First-principles data

* Rb4Mn3CuF12 (space group Amm2): PBE+U a-axis lattice constant 4.282 Å, cell parameter along the b axis 8.542 Å, c-axis length 17.01 Å
* WMo3Te8 (space group Pmm2), +2% (010) biaxial strain: rev-vdW-DF2 a-axis lattice constant 3.617 Å, cell parameter along the b axis 14.02 Å, c-axis length 6.264 Å, mass density 7.805 g/cc, mean NN distance 2.748 Å, shortest Te nearest-neighbour distance 2.747 Å
* P, ultrathin sheet, uniaxial ε = +0.8% along the shortest lattice translation: DFT (PBEsol) a-axis lattice constant 3.315 Å, cell parameter along the b axis 4.392 Å, mean NN distance 2.225 Å, z_max − z_min of the atomic positions 2.124 Å, shortest P nearest-neighbour distance 2.225 Å, longest P–neighbour distance in the first coordination sphere 2.240 Å
* A15 Nb3Al (space group Pm-3n): DFT (PBEsol) a-axis lattice constant 5.144 Å, mass density 7.459 g/cc, mean NN distance 2.648 Å; vs experiment: a = 5.187 Å (Cr3Si type), density 7.2 g/cm³
* ScGaN2 (space group R-3m), at a pressure of 12 GPa: DFT (PBEsol) a-axis lattice constant 3.057 Å, c-axis length 14.50 Å, mass density 6.059 g/cc, mean NN distance 2.126 Å, mean distance between the gallium site and the 6 closest atoms 2.113 Å
* rock-salt PbTe (space group Fm-3m), +0.8% biaxial strain in the (111) plane: DFT-LDA a-axis lattice constant 6.405 Å, mass density 8.464 g/cc, mean NN distance 3.203 Å, shortest Te nearest-neighbour distance 3.203 Å, longest Te–neighbour distance in the first coordination sphere 3.203 Å, strain component in the direction normal to (111) -0.874 %; vs experiment: PbTe (Fm-3m): a = 6.461 Å (single crystal, undoped); unstrained PbTe (rock salt, Fm-3m): density 8.164 g/cm³
* TlBPAs (space group R3m), -3% (11-20) biaxial strain: DFT (PBEsol) a-axis lattice constant 3.692 Å, c-axis length 18.89 Å, mass density 6.972 g/cc, mean NN distance 2.114 Å, shortest As nearest-neighbour distance 2.176 Å, longest As–neighbour distance in the first coordination sphere 2.275 Å
* WSe3 (space group P-42_1m): PBE+D3(BJ) a-axis lattice constant 11.80 Å, c-axis length 3.854 Å, mass density 5.209 g/cc, mean NN distance 2.310 Å, shortest W nearest-neighbour distance 2.267 Å, longest W–neighbour distance in the first coordination sphere 2.437 Å
* Sn3Si5 (space group C2/c), -3.6% uniaxial strain along [100]: DFT (PBE) a-axis lattice constant 8.061 Å, cell parameter along the b axis 11.94 Å, c-axis length 9.291 Å, mass density 4.092 g/cc, mean NN distance 2.438 Å, shortest Si nearest-neighbour distance 2.340 Å
* Zr6NiTe2 (space group P-62m): DFT-LDA a-axis lattice constant 7.590 Å, c-axis length 3.637 Å, mass density 7.882 g/cc, mean NN distance 2.772 Å
* In2GaAs3 (space group P3m1): r2SCAN meta-GGA a-axis lattice constant 4.217 Å, c-axis length 10.36 Å, mass density 5.455 g/cc, mean NN distance 2.547 Å
* PdNi2 (space group Immm), without spin polarization: DFT (PBE) a-axis lattice constant 2.657 Å, cell parameter along the b axis 3.528 Å, c-axis length 7.944 Å, mass density 9.980 g/cc, mean NN distance 2.545 Å
* SnGe3 (space group P3m1), under uniaxial strain of +1% in the [0001] direction: DFT-LDA a-axis lattice constant 4.089 Å, c-axis length 13.85 Å, mass density 5.574 g/cc, mean NN distance 2.511 Å, shortest Ge nearest-neighbour distance 2.451 Å, longest Ge–neighbour distance in the first coordination sphere 2.637 Å
* Cd3ZnS2Se2 (space group Cm): r2SCAN meta-GGA a-axis lattice constant 15.38 Å, cell parameter along the b axis 4.161 Å, c-axis length 7.213 Å, mass density 5.070 g/cc, mean NN distance 2.472 Å, β angle of the conventional unit cell 117.6 deg
* Ti2SO (space group Imm2), under uniaxial strain of +1% in the [100] direction: DFT (PBEsol) a-axis lattice constant 3.015 Å, cell parameter along the b axis 6.083 Å, c-axis length 5.312 Å, mass density 4.901 g/cc, mean NN distance 2.245 Å, shortest O nearest-neighbour distance 2.209 Å
* Ga2Al2N3As (space group Cm): DFT-LDA a-axis lattice constant 12.30 Å, cell parameter along the b axis 3.318 Å, c-axis length 5.733 Å, mass density 4.929 g/cc, mean NN distance 1.994 Å, β angle of the conventional unit cell 116.6 deg
* Ge4N4OS (space group Cm), -1% (001) biaxial strain: DFT-LDA a-axis lattice constant 5.648 Å, cell parameter along the b axis 9.747 Å, c-axis length 5.085 Å, mass density 4.682 g/cc, mean NN distance 1.834 Å, shortest N nearest-neighbour distance 1.816 Å
* Fe2MnAs2O10 (space group Fddd): PBE+U a-axis lattice constant 7.309 Å, cell parameter along the b axis 11.27 Å, c-axis length 17.48 Å
* BiSbN2Cl2 (space group Cmmm), at a pressure of 1.5 GPa: DFT (PBE) a-axis lattice constant 7.234 Å, cell parameter along the b axis 10.12 Å, c-axis length 3.244 Å, mass density 6.007 g/cc, mean NN distance 2.330 Å, shortest N nearest-neighbour distance 2.094 Å
* rock-salt CdO: DFT (PBE) a-axis lattice constant 4.783 Å, mass density 7.796 g/cc, mean NN distance 2.391 Å, minimum distance from Cd to any other atom 2.391 Å; vs experiment: a = 4.689 Å (cubic, 300 K), density 8150 kg/m³ (cubic, 298 K)
* SnBiSbSe4 (space group R3m): r2SCAN+rVV10 a-axis lattice constant 4.085 Å, c-axis length 38.80 Å, mass density 6.800 g/cc, mean NN distance 2.832 Å
* TaSnPtS6 (space group P3m1), at a pressure of 3 GPa: rev-vdW-DF2 a-axis lattice constant 3.510 Å, c-axis length 16.07 Å, mass density 6.653 g/cc, mean NN distance 2.473 Å, shortest Sn nearest-neighbour distance 2.540 Å, longest Sn–neighbour distance in the first coordination sphere 2.542 Å
* Cu2ZnSnO4 (space group P4mm), at a pressure of 2 GPa: r2SCAN+D3(BJ) a-axis lattice constant 3.808 Å, c-axis length 7.112 Å, mass density 6.041 g/cc, mean NN distance 1.976 Å, shortest Zn nearest-neighbour distance 1.983 Å, longest Zn–neighbour distance in the first coordination sphere 1.983 Å
* CsRb3Se6 (space group Cm), -4.5% (001) biaxial strain: DFT (PBEsol) a-axis lattice constant 10.53 Å, cell parameter along the b axis 7.350 Å, c-axis length 8.224 Å, mass density 4.502 g/cc, mean NN distance 2.786 Å, shortest Rb nearest-neighbour distance 3.282 Å
* AuCu3Sn4 (space group P2/m): DFT (PBE) a-axis lattice constant 5.222 Å, cell parameter along the b axis 4.276 Å, c-axis length 7.347 Å, mass density 8.729 g/cc, mean NN distance 2.664 Å, β angle of the conventional unit cell 90.27 deg
* La2PbSnO6 (space group R-3): DFT (PBE) a-axis lattice constant 6.220 Å, c-axis length 14.84 Å, mass density 7.011 g/cc, mean NN distance 2.207 Å
* Sr2TiNbO6 (space group P4/mmm): DFT (PBEsol) a-axis lattice constant 5.593 Å, c-axis length 3.971 Å, mass density 5.508 g/cc, mean NN distance 2.139 Å, shortest Ti nearest-neighbour distance 1.969 Å, longest Ti–neighbour distance in the first coordination sphere 1.985 Å
* La2SnN2S2 (space group P-6m2), at a pressure of 1 GPa: r2SCAN meta-GGA a-axis lattice constant 3.692 Å, c-axis length 12.04 Å, mass density 5.708 g/cc, mean NN distance 2.499 Å, shortest Sn nearest-neighbour distance 2.132 Å, longest Sn–neighbour distance in the first coordination sphere 2.132 Å
* HfTi2VO8 (space group P2): DFT (PBEsol) a-axis lattice constant 4.610 Å, cell parameter along the b axis 5.511 Å, c-axis length 4.957 Å, mass density 5.977 g/cc, mean NN distance 1.877 Å, β angle of the conventional unit cell 91.57 deg
* InCuO (space group Cmme): DFT (PBEsol) a-axis lattice constant 5.923 Å, cell parameter along the b axis 8.447 Å, c-axis length 4.111 Å, mass density 6.277 g/cc, mean NN distance 1.988 Å
* HfZrGe4Si2O16 (space group C2/m), -0.75% (001) biaxial strain: DFT (PBEsol) a-axis lattice constant 8.828 Å, cell parameter along the b axis 5.806 Å, c-axis length 10.09 Å, mass density 6.211 g/cc, mean NN distance 1.868 Å, shortest Ge nearest-neighbour distance 1.882 Å
* MgCuPCl (space group Pmm2), at a pressure of 6 GPa: DFT (PBE) a-axis lattice constant 3.245 Å, cell parameter along the b axis 4.077 Å, c-axis length 5.939 Å, mass density 3.261 g/cc, mean NN distance 2.299 Å, shortest Mg nearest-neighbour distance 2.398 Å